Simulation summary

a-InGaZnO4 at a low density of 5.24 g/cm³, O atom (bonded to 3 In and 1 Zn; 2.79 Å from the defect) at interstitial H (charge -1; as a hydroxyl; nearest metals Ga at 2.5 Å, In at 2.6 Å, In at 2.8 Å, In at 2.8 Å and In at 3.1 Å); r²SCAN (remark: such values missed their lab check; a learned potential made the glass; metals trap two of the electrons, and in HSE06 such forms are almost never as stable as charge +1); NQCC C_Q for ¹⁷O 2.68 MHz; asymmetry parameter η of the electric field gradient tensor 0.44